First-principles data

Formula	Space group	Theory	Result
orthorhombic TiZrC	Pmmn	DFT (r2SCAN)	minimum Ti–C interatomic distance 2.14 Å; minimum Zr–C interatomic distance 2.25 Å
orthorhombic Au$_{3}$PtSr$_{4}$	Pmm2	DFT (r2SCAN)	E$_{f}$ -0.84 eV per atom
hexagonal indium manganite	P6$_{3}$/mmc	r2SCAN+U	absolute value of the nuclear quadrupole coupling constant of indium 191 MHz; maximum indium nuclear quadrupole resonance (NQR) frequency 31.8 MHz
trigonal PtS$_{2}$O$_{6}$F$_{2}$	P$\bar{3}$	r2SCAN+rVV10	N$_{v}$ at 300 K 4.5e+20 cm^-3; separation of the two highest valence bands in the VBM spin channel 0.14 eV; ΔE to VB top of opposite spin 0.82 eV
rhombohedral Sb$_{10}$S$_{3}$	R$\bar{3}$m	hybrid DFT (HSE06)	calculated SOC-corrected band gap 0.00 eV
CaNi2O4	C2/c	r2SCAN+U	Bader volume averaged over Ca sites 12.0 Å^3; Bader volume averaged over Ni sites 8.3 Å^3; Bader volume averaged over O sites 12.3 Å^3
orthorhombic AuCs$_{2}$PS$_{4}$	Pbcm	r2SCAN with spin–orbit coupling	spin splitting ΔE$_{VB}$ 0.00 meV; valence-band linear Rashba/Dresselhaus spin-splitting coefficient 0.00 eV Å; spin-splitting energy ΔE (CB) 0.00 meV; conduction-band spin-splitting coefficient α 0.00 eV Å
tetragonal Rh$_{3}$MgSr$_{2}$As$_{4}$	P$\bar{4}$m2	DFT (r2SCAN)	cell volume per atom 19.6 Å³/atom
monoclinic Cu$_{2}$Tl$_{2}$NaF$_{6}$	C2/m	hybrid DFT (HSE06)	calculated energy band gap 0.42 eV
trigonal Ti$_{2}$NiAg$_{2}$Se$_{6}$	P$\bar{3}$1m	DFT (r2SCAN)	largest sphere-integrated spin magnetic moment 1.26 μ_B
orthorhombic Bi$_{2}$GaLiK$_{2}$	Ibam	hybrid DFT (HSE06)	calculated energy band gap 0.61 eV
Au2InTe	P4/mmm	DFT (r2SCAN)	imaginary part of the interband dielectric function at 0.5 eV 37; imaginary part of the interband dielectric function at 0.75 eV 43; imaginary part of the interband dielectric function at 1 eV 23; imaginary part of the interband dielectric function at 1.25 eV 20; imaginary part of the interband dielectric function at 1.5 eV 21; imaginary part of the interband dielectric function at 2 eV 21